Calculated properties

| Crystal | Space group | Case | Method | Result |
|---|---|---|---|---|
| PtPd<sub>5</sub>(010) surface | C2/m, monoclinic | 16.5 Å film | r2SCAN+SOC | density of states within about 0.2 eV of the Fermi level 1.951 states/eV per atom |
| Sc<sub>3</sub>HfC<sub>2</sub>Sb<sub>2</sub>(11-20) surface | P3m1, trigonal | 8.4 Å film | DFT-HSE06 | calculated band gap 0.00 eV |